First-principles data

At the DFT-r2SCAN level, Y2Ir4Ga3Sn [P-4m2] shows a volume-normalized absorption cross section of a small nanosphere in water (400–700 nm) of 16 μm²/μm³ and a volume-normalized absorption cross section of a small nanosphere in water (700–1350 nm) of 5.8 μm²/μm³.
According to DFT-r2SCAN, LaCuGa5 [P4/mmm] has a volume-normalized absorption cross section of a small nanosphere in water (400–700 nm) of 13 μm²/μm³ and a volume-normalized absorption cross section of a small nanosphere in water (700–1350 nm) of 3.3 μm²/μm³.
According to DFT-r2SCAN, AuCd-type MoPt has a volume-normalized absorption cross section of a small nanosphere in water (400–700 nm) of 7.7 μm²/μm³ and a volume-normalized absorption cross section of a small nanosphere in water (700–1350 nm) of 3.4 μm²/μm³.
At the DFT-r2SCAN level, La5Al [Cmmm] shows a volume-normalized absorption cross section of a small nanosphere in water (400–700 nm) of 15 μm²/μm³ and a volume-normalized absorption cross section of a small nanosphere in water (700–1350 nm) of 3.0 μm²/μm³.